SmCo4B (P6/mmm): calculated and measured properties

### Lattice constant c
| source | value | notes |
|---|---|---|
| expt. | 6.89 Å | - |
| expt. | 6.888 Å | CeCo4B type, 298 K |
| expt. | 6.871 Å | CeCo4B type, 298 K |
| GGA-PBE | 6.82 Å | calculated |

### Lattice constant a
| source | value | notes |
|---|---|---|
| expt. | 5.084 Å | CeCo4B type, 298 K |
| expt. | 5.09 Å | - |
| expt. | 5.078 Å | CeCo4B type, 298 K |
| expt. | 5.077 Å | CeCo4B type, 298 K |
| GGA-PBE | 5.065 Å | calculated |